oxygen-assisted abstraction Ru(CH2CHCHCH2)(CO)3* + O* → Ru(CH2CHCHCH)(CO)3* + OH* on Ru(0001) precovered with 10.1 O per nm², slab area 1.59 × 10⁻¹⁴ cm² per cell by harmonic transition-state theory on RPBE//rev-vdW-DF2 (remark: a ligand is bound by another atom than usual; may be too fast, as any rise to the separated fragments isn't counted) → log10 of the forward rate constant in s⁻¹ at 200 °C, per site at unit coverages 10.9, log10 of the forward rate constant in s⁻¹ at 300 °C, per site at unit coverages 11.8, log10 of the forward rate constant in s⁻¹ at 400 °C, per site at unit coverages 12.5
reaction Rh(C2H4)2(acac)* → Rh(C2H4)(acac)* + C2H4* on Rh(211) precovered with 11.2 H per nm², 1.78 nm² cell, acac: acetylacetonate by harmonic transition-state theory on r²SCAN+rVV10//rev-vdW-DF2 (remark: the same calculation in rev-vdW-DF2 missed its lab check on clean surfaces' barriers; DFT didn't follow the whole path; the slab's lower magnetic state isn't used; may be too fast, as any rise to the separated fragments isn't counted) → log10(k_1/s⁻¹), forward step, T = 200 °C 10.8, log10(k_1/s⁻¹), forward step, T = 300 °C 11.2, log10(k_1/s⁻¹), forward step, T = 400 °C 11.5, log10 of the reactive sticking coefficient at 300 °C, neglecting site blocking by the layer 0.0
*IrCl(CO)3 → *Ir(CO)3 + *Cl on Ir(111) predosed with zinc to 15.5 atoms nm⁻², slab area 1.03 × 10⁻¹⁴ cm² per cell by harmonic transition-state theory on r²SCAN+rVV10//rev-vdW-DF2 (remark: the same calculation in rev-vdW-DF2 missed its lab check on clean surfaces' barriers; it may split as it lands; DFT didn't follow the whole path; may be too fast, as any rise to the separated fragments isn't counted) → log10(k_1/s⁻¹), forward step, T = 200 °C 10.6, log10(k_1/s⁻¹), forward step, T = 300 °C 11.0, log10(k_1/s⁻¹), forward step, T = 400 °C 11.2
reaction Mo(PhEt)2* → Mo(PhEt)* + PhEt* on Mo(110) precovered with 4.6 NH per nm², 1.75 nm² cell, PhEt: ethylbenzene by harmonic transition-state theory on rev-vdW-DF2 (remark: this method missed its lab check on clean surfaces' barriers; the path may rise further; only an estimate, as no saddle converged; may be too fast, as any rise to the separated fragments isn't counted) → log10(k_1/s⁻¹), forward step, T = 200 °C 0.4, log10(k_1/s⁻¹), forward step, T = 300 °C 2.5, log10(k_1/s⁻¹), forward step, T = 400 °C 4.0